Simulation summary

crystal	symmetry	lab value	theory	result
U2CoC2	I4/mmm	-	PBEsol	density 13.88 g/cm³; mean distance to the nearest neighbour 2.018 Å; lattice constant a 3.450 Å; lattice constant c 11.23 Å; mean distance from the Co site to its 2 nearest neighbours 1.898 Å
B2 TiCu	Pm-3m	TiCu (amorphous): density 6.25 g/cm³	PBEsol	density 6.579 g/cm³; mean distance to the nearest neighbour 2.634 Å; lattice constant a 3.041 Å; mean distance from the Cu site to its 8 nearest neighbours 2.634 Å
LiGaO2	P6_3/mmc, No. 194	LiGaO2 (orthorhombic, class 2mm, Pna21): density 4.19 g/cm³	PBEsol	density 4.163 g/cm³; mean distance to the nearest neighbour 1.826 Å; lattice constant a 2.992 Å; lattice constant c 11.18 Å; mean distance from the Li site to its 2 nearest neighbours 1.764 Å
Pd5PbSb	P4/mmm	-	r²SCAN	density 11.41 g/cm³; mean distance to the nearest neighbour 2.718 Å; lattice constant a 4.089 Å; lattice constant c 7.493 Å; mean distance from the Sb site to its 8 nearest neighbours 2.648 Å